Computed values

Calculations on the band of the bend of SiH bonded to two Si (mixed with the bend of H bonded to two Si; the lower in wavenumber of 2 such; one mode per cell) at the reacting site after the step H* + H* → H2(g) (with both atoms from the first of two neighbouring top atoms that aren't dimerised (SiH-H and SiH-H); each site atom also has an outer H) on Si(001)(2×1)-H (lateral cell size 2.4 nm²) with GGA-PBEsol (remark: not checked against measurements; the product may have lower forms) yield an absolute IR intensity A per cell (E-field perpendicular to the surface) of 0.1 km/mol. Calculations on the band of the bend of OH bonded to Hf (mixed with the torsion of OH bonded to Si; Hf-O stretch of OH bonded to Hf; one mode per cell) at the reacting site after the step Hf-O-H* + ZrCl4 → Hf-O-ZrCl3* + HCl (earlier: HfCl4 binds at O-H and loses Cl as HCl, then H2O replaces the grafted group's Cl with OH, releasing HCl (three times)) on α-cristobalite SiO2(101) with 4.9 single silanols per nm² (1.6 nm² cell) with r²SCAN+rVV10 (remark: not checked against measurements; the product may have lower forms) yield an absolute IR intensity A per cell (E-field perpendicular to the surface) of 9.1 km/mol.